With transition-state theory on rev-vdW-DF2//r²SCAN+rVV10 (no better than guessing on published processes), we obtain for the initial uptake of bis(ethylbenzene)molybdenum after the inhibitor (dimethylamino)trimethylsilane (100 Pa; a layer with a one-molecule gap in each cell wherever it stays) on bare Mo(110) versus amorphous SiO2 with 4.1 OH per nm² (precursor at 10 Pa) (remark: this method missed its lab check on sticking probabilities; first steps on ideal surfaces, not a film's selectivity; one patch of a glass that a learned potential made; the slab has a lower form; this approach missed its lab check on selectivity; uptake on Mo(110) may be too high; uptake on SiO2 is rough) a log10 of the uptake rate on Mo(110) over that on SiO2 (150 °C) of 27.8 and a log10 of the uptake rate on Mo(110) over that on SiO2 (250 °C) of 23.6.